The recoil ejection of F from the surface of initially bare amorphous InGaZnO4, then modified (added HF: 3.4 per nm²) (kick along the outward normal to the F atom, which has 1 F-In bond to the surface and lies 0.90 Å below the highest atom, 1.16 nm² cell at 0 K, one trajectory after a recoil of 6.529 eV) was studied in r2SCAN molecular dynamics (remark: the fragment may still share charge with the slab where its flight was stopped; a learned potential made the glass), where its mag. moment on the F (atomic spheres, 62.66 fs) equals 0.40 μB and its mag. moment on the F (atomic spheres, 76.16 fs) equals 0.44 μB. The (Cd_In–Cd_In) defect complex in zincblende indium monophosphide (charge -1, spin 1/2, about C2v symmetry, nucleus: Cd with 4 P at 2.54 to 2.60 Å, part of the defect, 2.6 Å from the atom with the most spin, mean of 2 alike) was studied in r2SCAN on HSE06 geometries (remark: probably depends on the cell's size; the isotropic part lacks core polarization), where its ¹¹¹Cd isotropic hyperfine coupling constant equals 97.2 MHz and its axial part (A∥ − a_iso)/2 of the cadmium-111 hyperfine interaction equals -15.6 MHz.